Simulation summary

[PBEsol] PbCd3Se2Te2 (No. 8): mean distance between the Cd site and its first-shell neighbors = 2.912 Å
[PBEsol] SnCd3STe3 (No. 6): mean distance between the Cd site and its first-shell neighbors = 2.889 Å